| formula | space group | functional | E_form [eV per atom] |
|---|---|---|---|
| Cs3TlCu2Br8 | #164 | r2SCAN+rVV10 | -1.19 |
| Ti5AuZn6 | #71 | r2SCAN | -0.24 |
| Ti4Mo2Ge3C3 | #15 | r2SCAN | -0.66 |
| LiPbP3O9 | P-1 | r2SCAN | -2.28 |
| LiThNS | #129 | r2SCAN | -1.95 |
| VPN3 | #38 | r2SCAN | -0.71 |
| Y3Fe2Si4 | C2/m | r2SCAN | -0.66 |
| Ta6Mo5Zn | #71 | r2SCAN | -0.15 |
| Mg3Ni2Si4 | C2/m | r2SCAN | -0.24 |
| KNp2Se6 | #71 | r2SCAN+rVV10 | -1.40 |
| W2MoSi6 | #21 | r2SCAN | -0.31 |
| Cs2LiPuF6 | Fm-3m | r2SCAN | -3.43 |
| FeCo4Pt3 | #71 | r2SCAN | -0.16 |
| LiTaRuSi | #216 | r2SCAN | -0.54 |
| PrNdO2S | #156 | r2SCAN | -3.35 |
| CaCr(CO3)2 | P-1 | r2SCAN+U | -2.11 |